Computed values

Zr-doped SnO₂ (P42/mnm, 6.25% of Sn sites substituted, 1.7×10²¹ cm⁻³) (periodically doped with neutral impurities, r2SCAN cell parameters from before doping, excluding SOC) was studied in HSE06 on r²SCAN geometries (remark: not checked against measurements), where its average energy above the valence band maximum of the Zr d level in the conduction band equals 5.70 eV, its conduction-band Zr d-level bottom (VBM set to zero) equals 5.67 eV, its highest energy of the Zr d manifold in the CB relative to the VB edge equals 5.75 eV, its electron occupancy of the resonant Zr d level in the CB equals 0.0 % and its dopant (Zr) contribution to the Zr d level within the conduction band (CB) equals 53 %.
Molybdenum substituting for zirconium in monoclinic ZrO₂ (P2₁/c) (net spin moment: 0 μB for charge +2, 1 μB for charge +1) was studied in DD-r²SCAN, where its mass-weighted lattice relaxation ΔQ between the +2 and +1 charge states equals 1.61 amu^½ Å and its largest shift in atomic position between the relaxed +2 and +1 charge states equals 0.15 Å.
gaseous RuH(OSiH3)(chd)(CO)2 (chd: 1,3-cyclohexadiene) was studied in ωB97X-D3(BJ), where its μ_tot equals 5.15 D.
Within r²SCAN with semicore states, an O atom (bonded to 1 In, 1 Ga and 1 Zn at 1.80 to 2.09 Å) (the higher in coupling of 2 such) in In-Ga-Zn oxide (amorphous, 2:2:1 metal atomic ratio) (sample 4, generated by quenching, no defect introduced) (remark: such values missed their lab check; a learned potential made the glass) is found to have a ¹⁷O quadrupole coupling C_Q (eQV_zz/h) of 4.84 MHz.
the reaction CH2CHCHC* → CHCHCHC* + H* on W(110) was studied in RPBE//rev-vdW-DF2 (remark: not checked against measurements), where its reaction energy for separately adsorbed reactants and products equals -0.79 eV.
Within HSE06-D3//r²SCAN+rVV10, HF(ads) on a-HfO₂, OH site density 6.7 /nm² (undissociated, 0.84 molecules/nm²) (remark: not checked against measurements; partly dissociated, with a bond stretched by over 18%; one small patch, and a learned potential made the glass; at best metastable, as a reacted form is lower in r2SCAN+rVV10) is found to have an energy of adsorption, negative when adsorption is favorable of -0.95 eV.
Within HSE06 on r²SCAN+rVV10 geometries, centrosymmetric orthorhombic (Pbcn) HfO₂ with Ce dopants on 6.25% of the metal sites (epitaxially strained to the (001) plane of the polar phase at 0% biaxial strain, in its own lowest-energy orientation, single Hf₃₀Ce₂O₆₄ SQS) (remark: not checked against measurements) is found to have an energy relative to the polar o-phase (Pca2_1) film of 10.2 meV per formula unit.
Within r²SCAN with a full core hole, an O atom (neighbours Zn at 1.97 Å (which has 3 O), In at 2.12 Å (5 O), In at 2.23 Å (5 O), In at 2.27 Å (6 O); 2.7 Å from the defect) at an O vacancy (charge +2; the missing O was bonded to 2 In and 2 Zn; nearest metals Zn at 2.3 Å, In at 2.5 Å, In at 2.7 Å, Zn at 3.1 Å and Zn at 3.2 Å) in non-crystalline In-Zn oxide of metal composition In:Zn = 1:1 (broadening of 1 eV, energy axis shifted so the ZnO peak matches experiment) (remark: not checked against measurements; a learned potential made the glass) is found to have an O K-edge absorption intensity at the top of peak 1 of 2 (as a cross section) of 1.09 Mb and an O K-edge XAS peak cross-section (peak 2 of 2) of 0.71 Mb.
Within ωB97M-V//ωB97X-D3(BJ), the gas-phase dissociation GeMe3(CH2tBu) → GeMe3 + CH2tBu (remark: not checked against measurements) is found to have a BDE at 0 K of 3.32 eV.
Within HSE06 hybrid DFT, Tl (P63/mmc) (r2SCAN structure) is found to have a Sharvin conductance per unit area through the (0001) plane of 0.799 ×10¹⁵ S/m², a Sharvin conductance per unit area through the (101̄0) plane of 0.618 ×10¹⁵ S/m², a Sharvin conductance per unit area through the (112̄0) plane of 0.585 ×10¹⁵ S/m² and a Sharvin conductance per unit area through the (101̄1) plane of 0.670 ×10¹⁵ S/m².
Within HSE06-D3(BJ)//r²SCAN+rVV10, the reaction Zn(en)* + 2 Cl* → Zn vacancy + ZnCl2(en)(g) (en = ethylenediamine) at a top Zn atom (originally bonded to 4 Cl) on δ-ZnCl₂(100) surface (1.82 nm² supercell) (remark: not checked against measurements) is found to have an energy cost of releasing the etch product from the surface into the gas phase of 2.23 eV.
Within r2SCAN meta-GGA, the complex formed by carbon substituting for silicon and magnesium substituting for silicon in α-quartz SiO₂ (charge -1, C1 symmetry, local vibrational mode: the highest of 2, mainly a stretch of O-C) (remark: its lab check passed, but had no case like this) is found to have a harmonic frequency of 1732 cm^-1, a harmonic frequency with ¹³C substituted for ¹²C at the defect C atom of 1688 cm^-1 and a harmonic wavenumber after ¹⁶O → ¹⁸O isotopic substitution of one oxygen atom 1.22 Å from the defect's carbon of 1701 cm^-1.
An O atom (bonded to 3 In; 1.78 Å from the defect) at interstitial H (charge -1; as a hydroxyl; nearest metals In at 2.9 Å, In at 2.9 Å, In at 2.9 Å, In at 3.0 Å and In at 3.0 Å) in In₂O₃ in the amorphous phase was studied in LAK on r²SCAN geometries (remark: such values missed their lab check; a learned potential made the glass; it may ionize in a larger cell; metals trap two of the electrons, and in HSE06 such forms are almost never as stable as charge +1; includes a lasting rearrangement of the glass), where its ¹⁷O quadrupole coupling C_Q (eQV_zz/h) equals 2.38 MHz.
Within LAK + Boltzmann transport with a constant mean free path, AlCuY (P6̄2m) (geometry optimized at the r²SCAN level) (remark: the same calculation in r2SCAN missed its lab check) is found to have a low-field Hall coefficient R0 for H ∥ a at T = 295 K of 1.27 ×10⁻¹⁰ m³/C, an ordinary weak-field Hall coefficient at 295 K with the field along the c axis (negative for electron-like carriers) of 1.59 ×10⁻¹⁰ m³/C and a direction-averaged ordinary low-field Hall coefficient RH at 295 K (negative for electrons) of 1.38 ×10⁻¹⁰ m³/C.
O atom loss from gaseous VO(OH)₂ to form V(OH)₂ was studied in r²SCAN-D4//ωB97X-D3(BJ) (remark: not checked against measurements), where its BDE at 0 K equals 6.47 eV.
Within rev-vdW-DF2, the 2D heterojunction of monolayer BN and polar α-In₂Se₃-structured monolayer In₂Te₃ (√3×√3 on 1×1 cells, rotated by 30°, the polar layer strained to fit, the polar layer's dipole towards BN, which lies on its fourfold side) (remark: not checked against measurements) is found to have a VBO (BN − polar layer) of -1.456 eV, an Ev of BN (vacuum level below the polar layer set to zero) of -7.085 eV, a conduction-band offset (CBO) of BN with respect to the polar layer of 2.607 eV and a BN conduction band edge position versus the vacuum level outside the polar layer's bottom surface of -2.412 eV.
Cl on O's site in amorphous In-Ga-Zn oxide (In:Ga:Zn = 2:1:2) (mean over sites, Fermi level at the conduction band minimum, against ½Cl2 and ½O2) was studied in r2SCAN meta-GGA (remark: a learned potential made the glass; not checked against measurements), where its energy required to form the defect in charge state +1 equals 1.70 eV.
NbLiO₃ (R3c) (structure type LiNbO₃, equal biaxial tensile strain parallel to (0001), stress-free along the normal) was studied in r2SCAN meta-GGA, where its ΔV/V0 at 0.8% biaxial strain equals 1.2 %, its ΔV/V0 at 2% biaxial strain equals 3.0 % and its ΔV/V0 at 4% biaxial strain equals 6.1 %.
gaseous ClF5 (name: chlorine pentafluoride) was studied in PBE0-D3(BJ)//ωB97X-D3(BJ) (remark: not checked against measurements), where its vertical IE equals 13.21 eV, its first adiabatic ionization energy equals 12.48 eV, its VEA equals 1.27 eV, its EA (adiabatic) equals 4.11 eV and its vertical photodetachment energy of the anion equals 6.07 eV.
the Ga-O cleavage reaction in the wet etch of Ga silicate by aqueous OH⁻ (model cluster Ga(OH)₂(H₂O)-OSi(OH)₃) (reactants plus 3 explicit H2O, etchant conc. 1 M, hydrolysis route) was studied in ωB97M-V/SMD//B3LYP-D4 (remark: this method missed its lab check; includes the metal's uptake of water; the metal may hold too few waters; forms with a further bridge, which can be much lower, were left out), where its G_rel of the reactant complex (RC) at 25 °C, with the infinitely separated reactants set to zero equals -71.7 kJ mol⁻¹, its Gibbs energy of the transition state relative to the separated reactants (Ga-O breaks and 2 H transfers, 25 °C) equals -4.6 kJ/mol and its ΔG of the product complex vs. separated reactants (25 °C) equals -55.7 kJ mol⁻¹.
Within r²SCAN-D4//ωB97X-D3(BJ), the gas-phase bond cleavage of CF₂=CH giving CF₂C + H (parent molecule: 2,2-difluorovinyl radical) (remark: not checked against measurements) is found to have a BDE at 0 K of 4.71 eV.
one magnesium atom incorporated on the tantalum sublattice of Al₃Ta at 4.0 Å below the aluminum-terminated (110) face was studied in rev-vdW-DF2 (remark: this method missed its lab check on pure metals), where its substitutional energy of Mg at the Ta site (μ_Mg and μ_Ta from the pure solids) equals 1.61 eV.
An In atom (bonded to 4 O and 1 H; to 5 O without the defect; 1.89 Å from the defect) at an O vacancy holding two H (charge +2; as one H on metal and a hydroxyl; the missing O was bonded to 2 In, 1 Ga and 1 Zn; nearest metals In at 2.0 Å, Zn at 2.1 Å, Ga at 2.3 Å, In at 2.8 Å and Zn at 3.2 Å) in amorphous InGaZnO4 was studied in r2SCAN meta-GGA (remark: such values missed their lab check, which had only other elements; a learned potential made the glass), where its ¹¹⁵In nuclear quadrupole coupling constant (C_Q) equals -120 MHz and its EFG asymmetry parameter η equals 0.32.
The etch step (*Si)SiCl3 + Cl(g) → *Si• + SiCl4(g) (Cl• breaking the last Si-Si back bond; once the site has reacted with 2 Cl2) on Si₀.₅Ge₀.₅(100)-(2×1), with one Cl on each dimer atom (1.22 nm² supercell) was studied in HSE06-D3(BJ)//r²SCAN+rVV10 (remark: not checked against measurements; includes the strain of a crowded layer; one random arrangement of the alloy; without the halogen atom's spin-orbit coupling), where its initial-state adsorption energy E_ads (negative values indicate binding) equals -0.31 eV.
Within ωB97X-D3(BJ), gaseous AuCl2⁺ (triplet, cation of: gold dichloride) (remark: a ground state's spin is unsure) is found to have a harmonic frequency 1 of 4 (lowest to highest) of 78 cm^-1, a harmonic frequency 2 of 4 (lowest to highest) of 78 cm^-1, a harmonic frequency 3 of 4 (lowest to highest) of 310 cm^-1 and a harmonic frequency 4 of 4 (lowest to highest) of 371 cm^-1.
Within r2SCAN meta-GGA, the asymmetric 81° grain boundary (5 -2 2)/(-9 5 -6) in L10 TiAl (remark: not checked against measurements; sensitive to the k-points) is found to have an excess energy of the grain boundary per unit area of 1.07 J/m².
Within r²SCAN-D4//rev-vdW-DF2, the sublimation 1/2 Zr2(dmap)2(OiPr)6(s) → ZrC14H33NO4(g) (molecular crystal, space group P-1, 2 formula units per primitive cell, an ordered model of a disordered crystal) (remark: the same calculation in rev-vdW-DF2 missed its lab check on differences between like compounds) is found to have a sublimation energy at 0 K without ZPE of 153.7 kJ mol⁻¹ and a heat of sublimation at 298 K (approximated as static energy − 2RT) of 148.7 kJ mol⁻¹.
Within ωB97M-V/C-PCM//B3LYP-D4, the aqueous cleavage of the Y-O bond of YF2(H2O)-OY(OH)2(H2O) (a cluster model of Y2O3) by HF2⁻ (3 further explicit waters, etchant at 1 mol/L, a path on which the metal first binds the new group) (remark: this method missed its lab check; in ωB97M-V/SMD it lies below a neighboring minimum, so is no barrier from that side; includes the metal's uptake of water; the metal may hold too few waters; forms with a further bridge, which can be much lower, were left out) is found to have a free energy of the third transition state (Y-O bond breaking) with respect to the isolated reactants at 25 °C of -171.5 kJ mol⁻¹.
Within r2SCAN meta-GGA, AuNa₂ (I4/mcm) (geometry optimized at the r²SCAN level) is found to have a (ρ₀λ)_a, constant mean free path of 24.7 ×10⁻¹⁶ Ω m², a product of bulk resistivity and electron mean free path for current along c, with constant mean free path of 9.05 ×10⁻¹⁶ Ω m² and a product of bulk resistivity and electron mean free path ρ0λ (constant λ, conductivity averaged over directions) of 15.7 ×10⁻¹⁶ Ω m².
The O atom (of those within 4 Å) whose 1s level changes most at an O vacancy holding one H (charge +1) in amorphous In-Ga oxide (In:Ga = 3:1) was studied in r2SCAN meta-GGA (remark: such values missed their lab check; a learned potential made the glass; some sites include a lasting rearrangement of the glass), where its mean abs(C_Q) of ¹⁷O over 12 sites equals 3.74 MHz, its lowest absolute value of C_Q(¹⁷O) across 12 sites equals 1.58 MHz, its greatest magnitude of C_Q = e²qQ/h for ¹⁷O among 12 sites equals 6.83 MHz, its variability (1 SD) in the magnitude of the ¹⁷O QCC (C_Q) across 12 sites equals 1.59 MHz, its mean absolute nuclear quadrupole coupling constant C_Q of oxygen-17 across the 3 sites bonded to 2 indium and 1 gallium neighbours equals 4.39 MHz and its size of the quadrupole coupling C_Q of ¹⁷O (mean over the 4 sites where it's bonded to 4 In) equals 2.65 MHz.
Within ωB97M-V/SMD//B3LYP-D4 with 12 explicit outer waters, the reaction [Ru(H₂O)₆]³⁺ + C₂H₃N₃ ⇌ [Ru(C₂H₃N₃)(H₂O)₅]³⁺ + H₂O in aqueous solution (ligand, in any protonation state: 1,2,3-triazole) (remark: this method missed its lab check; the method's mean absolute error on like measurements is 1.8 log units) is found to have a log K for binding at 25 °C of 7.8 and a standard Gibbs energy of reaction (ΔrG°) at 25 °C of -44.3 kJ mol⁻¹.
the cleavage of the Si-N bond in Si(NHSiH₃)₃-NH₂ (Si3N4 cluster model) by aqueous F⁻ in the presence of NH₄⁺ (associative mechanism, 3 additional explicit waters, preformed etchant complex at 1 mol/L) was studied in PBE0-D3(BJ)/SMD//B3LYP-D4 (remark: this method missed its lab check; the change with temperature is unreliable; ωB97M-V's Si-N barriers are far below those from measured etch rates), where its log10 of the reaction rate per bond in 1/s from the Eyring equation at 80 °C with the preassociated etchant complex at 1 M equals 4.1.